formula  space group  case  method  result
YLuAl2O6  P-3m1  -1.2% (0001) biaxial strain  DFT-PBEsol  min. optical phonon freq. at Γ (imag. as negative) 95.18 cm^-1
Zn2SSe  P3m1  +2% biaxial strain in the (0001) plane, other dimensions held  Stillinger-Weber (force field)  min. optical phonon freq. at Γ (imag. as negative) 97.35 cm^-1
MoS2  -  sheet, -1.6% biaxial strain in its plane  DFT-PBEsol  min. optical phonon freq. at Γ (imag. as negative) 288.3 cm^-1
B3PAs2  Imm2  -  PET-MAD-S 1.6 (machine-learned potential)  min. optical phonon freq. at Γ (imag. as negative) 183.8 cm^-1
CoPtNi2  R-3m  -  PET-OMat-S (machine-learned potential)  min. optical phonon freq. at Γ (imag. as negative) 73.89 cm^-1
MgBe2N2  P-3m1  -  DFT-PBEsol  min. optical phonon freq. at Γ (imag. as negative) 323.1 cm^-1
Ga2AlSbAs2  P3m1  -  vdW-DF-C09  min. optical phonon freq. at Γ (imag. as negative) 48.39 cm^-1
Zn2SbI  P-6m2  at 0.5 GPa  revPBE  min. optical phonon freq. at Γ (imag. as negative) 19.64 cm^-1
germanium selenide (GeSe)  -  two-dimensional crystal, -1.5% in-plane biaxial strain  DFT-PBE  min. optical phonon freq. at Γ (imag. as negative) 73.39 cm^-1
TaMnB4  R3m  -  MACE-MPA-0 (machine-learned potential)  min. optical phonon freq. at Γ (imag. as negative) 172.0 cm^-1
cubic cesium hexafluoroaluminate  -  +2% strain along the [111] axis, no transverse cell relaxation  DFT-PBEsol  min. optical phonon freq. at Γ (imag. as negative) -46.01 cm^-1; direction-averaged optical dielectric constant 2.308; direction-averaged n(0) 1.519; birefringence Δn (ne − no) -0.003
ScIn2AlN4  P-42m  -  DFT (r2SCAN)  min. optical phonon freq. at Γ (imag. as negative) 122.2 cm^-1; direction-averaged optical dielectric constant 6.051; direction-averaged n(0) 2.460
In5GaP6  P-4m2  -  PET-MAD-S 1.6+D3(BJ) (machine-learned potential)  min. optical phonon freq. at Γ (imag. as negative) 48.50 cm^-1
SnSi2Ge3  I-4m2  -0.75% (001) biaxial strain  DFT-PBEsol  min. optical phonon freq. at Γ (imag. as negative) 57.80 cm^-1
Mg2Zn3O5  Cm  -  SevenNet-l3i5 (machine-learned potential)  min. optical phonon freq. at Γ (imag. as negative) 106.7 cm^-1
ZrSiC2  P6_3mc  uniaxial [0001] strain of -2.25%  r2SCAN+D3(BJ)  min. optical phonon freq. at Γ (imag. as negative) 24.23 cm^-1
CuZnTi2O6  R3  -  MACE-MPA-0 (machine-learned potential)  min. optical phonon freq. at Γ (imag. as negative) 105.4 cm^-1
CoNiAl  F-43m  -  SevenNet-l3i5 (machine-learned potential)  min. optical phonon freq. at Γ (imag. as negative) 214.4 cm^-1
LiSi2N3  Cmc2_1  sheared by +1.12% between the [100] and [001] axes  DFT (LDA)  min. optical phonon freq. at Γ (imag. as negative) 256.1 cm^-1; direction-averaged optical dielectric constant 4.298; direction-averaged n(0) 2.073
WMoN2  Pmm2  -0.75% uniaxial strain along [010]  DFT (r2SCAN)  min. optical phonon freq. at Γ (imag. as negative) 110.7 cm^-1
WSSe  -  two-dimensional crystal, uniaxial ΔL/L0 = +3% along the in-plane direction orthogonal to a shortest lattice vector  Stillinger-Weber (force field)  min. optical phonon freq. at Γ (imag. as negative) 124.6 cm^-1
EuGe2-type barium disilicide  -  -3% (0001) biaxial strain  revPBE  min. optical phonon freq. at Γ (imag. as negative) 131.3 cm^-1
PbSi5C5Sn  Cm  -  MACE-MPA-0 (machine-learned potential)  min. optical phonon freq. at Γ (imag. as negative) 47.40 cm^-1
hexagonal-diamond germanium  P6_3/mmc  under 1.5 GPa pressure  AM05  min. optical phonon freq. at Γ (imag. as negative) 48.98 cm^-1
Co2Cu  P-3m1  -  DFT-PBE  min. optical phonon freq. at Γ (imag. as negative) 98.61 cm^-1
wurtzite zinc oxide  P6_3mc  uniaxial [11-20] strain of +0.75%  DFT-PBEsol  min. optical phonon freq. at Γ (imag. as negative) 88.39 cm^-1
rutile germanium dioxide  -  relaxed from the rutile structure  DFT-PBE  min. optical phonon freq. at Γ (imag. as negative) 151.6 cm^-1
MgTiAgTl  F-43m  on the lattice of MgHfAgTl  PET-OMat-S (machine-learned potential)  min. optical phonon freq. at Γ (imag. as negative) 71.93 cm^-1
TiPBr  P-6m2  +1.5% (0001) biaxial strain  DFT (LDA)  min. optical phonon freq. at Γ (imag. as negative) 13.69 cm^-1
Ru3Ag  Immm  -  PET-MAD-S 1.6 (machine-learned potential)  min. optical phonon freq. at Γ (imag. as negative) -96.20 cm^-1
InAlCO  P63mc  -  DFT-PBEsol  min. optical phonon freq. at Γ (imag. as negative) 75.81 cm^-1
Fe3Pd2  I4/mmm  -  PET-OMat-S (machine-learned potential)  min. optical phonon freq. at Γ (imag. as negative) 63.66 cm^-1